Simulation summary

We ran r2SCAN on MnCoH<sub>3</sub> (Pm-3m) and found that its mass per unit volume is 5.79 g/cm3, its cohesive energy of the solid is 3.01 eV per atom and its Fermi-level density of states is 0.26 per eV per atom.
We ran r2SCAN on ScOI (Pmmn) and found that its mass per unit volume is 4.36 g/cm3 and its cohesive energy of the solid is 5.49 eV per atom.
When NaAgCO<sub>3</sub> (C2/m) is calculated with r2SCAN, the mass per unit volume is 4.29 g/cm3 and the cohesive energy of the solid is 4.71 eV per atom.
When cubic K<sub>2</sub>LiAlF<sub>6</sub> is calculated with r2SCAN+rVV10, the mass per unit volume is 3.21 g/cm3, the decomposition energy (negative if stable) is -40 meV per atom and the cohesive energy of the solid is 4.79 eV per atom. As measured, K2LiAlF6 (high-temperature form, P3m1) has a density of 2.996 g/cm³ (single crystal, directly measured density).
We ran rev-vdW-DF2 on ThBC (Cmcm) and found that its mass per unit volume is 9.75 g/cm3, its decomposition energy (negative if stable) is 38 meV per atom and its Fermi-level density of states is 0.66 per eV per atom. Experiment gives ThBC (P4122) a density of 9.47 g/cm³ (from unit cell).
We ran r2SCAN on ordered Mg<sub>2</sub>Ge<sub>0.5</sub>Si<sub>0.5</sub> (P4/mmm) and found that its mass per unit volume is 2.57 g/cm3, its decomposition energy (negative if stable) is 0 meV per atom and its cohesive energy of the solid is 2.84 eV per atom.
We ran r2SCAN on BaF<sub>2</sub> (P-62m) and found that its mass per unit volume is 5.47 g/cm3, its decomposition energy (negative if stable) is 24 meV per atom and its cohesive energy of the solid is 5.42 eV per atom. In experiments on BaF2 (Fm-3m), the density is 4.89 g/cm³ (printed as specific gravity) and the cohesive energy is 367.4 kcal/mol.
We ran r2SCAN+U+rVV10 on NiMnO2(OH)2 (Pm) and found that its mass per unit volume is 4.39 g/cm3 and its decomposition energy (negative if stable) is 37 meV per atom.
We ran PBE on V<sub>5</sub>CAs<sub>3</sub> (P6<sub>3</sub>/mcm) and found that its mass per unit volume is 7.05 g/cm3, its decomposition energy (negative if stable) is 96 meV per atom, its cohesive energy of the solid is 5.30 eV per atom and its Fermi-level density of states is 0.92 per eV per atom.
We ran PBE on Cr<sub>3</sub>Co<sub>3</sub>SiAs<sub>2</sub> (P-62m) and found that its mass per unit volume is 7.47 g/cm3, its decomposition energy (negative if stable) is 19 meV per atom, its cohesive energy of the solid is 4.47 eV per atom and its Fermi-level density of states is 0.58 per eV per atom.
We ran r2SCAN+U on MnF<sub>2</sub> (P4<sub>2</sub>/nmc) and found that its mass per unit volume is 4.39 g/cm3 and its decomposition energy (negative if stable) is 25 meV per atom. When MnF2 (tetragonal, P42/mnm) is measured, the density is 3980 kg/m³ (298 K).
When Fe<sub>4</sub>CrO<sub>8</sub> (Cm) is calculated with r2SCAN+U, the mass per unit volume is 4.58 g/cm3 and the decomposition energy (negative if stable) is 148 meV per atom.
We ran PBE on SiB<sub>2</sub>O<sub>5</sub> (C2) and found that its mass per unit volume is 1.16 g/cm3, its decomposition energy (negative if stable) is 7 meV per atom and its cohesive energy of the solid is 6.60 eV per atom.
We ran r2SCAN on Fe<sub>3</sub>Co<sub>8</sub>Be<sub>2</sub>Si<sub>3</sub> (Pm-3m) and found that its mass per unit volume is 7.48 g/cm3, its decomposition energy (negative if stable) is 39 meV per atom, its cohesive energy of the solid is 4.95 eV per atom and its Fermi-level density of states is 0.18 per eV per atom.
When GdRhBi (F-43m) is calculated with r2SCAN, the mass per unit volume is 10.50 g/cm3, the decomposition energy (negative if stable) is -28 meV per atom, the cohesive energy of the solid is 4.72 eV per atom and the Fermi-level density of states is 0.98 per eV per atom.
When Lu<sub>2</sub>CdO<sub>4</sub> (Fd-3m) is calculated with r2SCAN, the mass per unit volume is 8.54 g/cm3 and the cohesive energy of the solid is 6.08 eV per atom.
We ran r2SCAN on NiCo<sub>2</sub>O<sub>2</sub>(BO<sub>3</sub>) (P2/m) and found that its mass per unit volume is 5.50 g/cm3, its decomposition energy (negative if stable) is 35 meV per atom and its cohesive energy of the solid is 5.45 eV per atom.
When ordered Ge<sub>0.2</sub>Si<sub>0.8</sub>O<sub>2</sub> (P4/mcc) is calculated with r2SCAN, the mass per unit volume is 2.20 g/cm3, the decomposition energy (negative if stable) is 44 meV per atom and the cohesive energy of the solid is 6.13 eV per atom.
When Fe<sub>3</sub>O<sub>4</sub>F (Cc) is calculated with r2SCAN, the mass per unit volume is 5.04 g/cm3, the decomposition energy (negative if stable) is 63 meV per atom and the cohesive energy of the solid is 5.06 eV per atom.
We ran r2SCAN+U on Zn<sub>2</sub>FeCr<sub>3</sub>O<sub>8</sub> (R-3m) and found that its mass per unit volume is 5.35 g/cm3 and its decomposition energy (negative if stable) is 0 meV per atom.
We ran r2SCAN+U on Y<sub>2</sub>Mn<sub>3</sub>O<sub>6</sub> (P-1) and found that its mass per unit volume is 4.85 g/cm3 and its decomposition energy (negative if stable) is 109 meV per atom.
When RbKInGa<sub>2</sub> (I4/mmm) is calculated with r2SCAN, the mass per unit volume is 4.01 g/cm3, the decomposition energy (negative if stable) is 10 meV per atom and the cohesive energy of the solid is 2.17 eV per atom.
We ran r2SCAN on LiMn<sub>2</sub>F<sub>6</sub> (P2<sub>1</sub>/c) and found that its mass per unit volume is 3.73 g/cm3, its decomposition energy (negative if stable) is 1 meV per atom, its cohesive energy of the solid is 4.43 eV per atom and its Fermi-level density of states is 0.13 per eV per atom.
When Cs<sub>2</sub>Cu<sub>2</sub>TiSe<sub>4</sub> (P4<sub>2</sub>/mcm) is calculated with r2SCAN+rVV10, the mass per unit volume is 5.20 g/cm3, the decomposition energy (negative if stable) is -61 meV per atom and the cohesive energy of the solid is 3.99 eV per atom.
We ran r2SCAN+U on MnOF2 (I4/mcm) and found that its mass per unit volume is 3.51 g/cm3 and its Fermi-level density of states is 0.335 per eV per atom.
When ScHfFe<sub>3</sub>Ir (P6<sub>3</sub>mc) is calculated with PBE, the mass per unit volume is 11.07 g/cm3, the decomposition energy (negative if stable) is 18 meV per atom, the cohesive energy of the solid is 5.93 eV per atom and the Fermi-level density of states is 0.69 per eV per atom.
We ran r2SCAN+rVV10 on NaTlHg<sub>2</sub>F<sub>6</sub> (R3) and found that its mass per unit volume is 8.67 g/cm3 and its cohesive energy of the solid is 2.98 eV per atom.
When FeO (P2<sub>1</sub>/m) is calculated with r2SCAN+U, the mass per unit volume is 5.06 g/cm3 and the decomposition energy (negative if stable) is 47 meV per atom. Experiment gives FeO (wüstite, Fm-3m) a density of 5.9 g/cm³.
When NaGaBr<sub>2</sub>Cl<sub>2</sub> (Cmcm) is calculated with r2SCAN+rVV10, the mass per unit volume is 3.22 g/cm3, the decomposition energy (negative if stable) is 17 meV per atom and the cohesive energy of the solid is 3.08 eV per atom.
When MnNi<sub>3</sub> (R-3m) is calculated with r2SCAN, the mass per unit volume is 8.56 g/cm3, the cohesive energy of the solid is 4.48 eV per atom and the Fermi-level density of states is 0.662 per eV per atom.
We ran r2SCAN on LaY3S4 (I4/mmm) and found that its mass per unit volume is 4.98 g/cm3, its decomposition energy (negative if stable) is 34 meV per atom, its cohesive energy of the solid is 5.79 eV per atom and its Fermi-level density of states is 0.47 per eV per atom.
When Tl3SbS4 (P-1) is calculated with r2SCAN, the mass per unit volume is 6.17 g/cm3, the decomposition energy (negative if stable) is -15 meV per atom and the cohesive energy of the solid is 2.97 eV per atom. Experiment gives Tl3SbS4 (P1) a density of 6.45 g/cm³ (X-ray density, X-ray diffraction).